Simulation summary

Task: estimate the PBEsol on r2SCAN+rVV10 geometries result for antimony-doped, titanium-deficient rutile TiO2 (4 Sb_Ti and 1 Ti vacancy per 12-formula-unit supercell) (lowest arrangement found, stress-free, space group Pmm2, the ideal rutile cell's axes a ≤ b) (remark: not checked against measurements; the rutile cell can't hold a distortion that may lower it).
Answer: mean Born effective charge Z*_aa of O -2.49 e, average O Born charge Z* parallel to b -2.49 e and mean Z*_cc(O) -2.81 e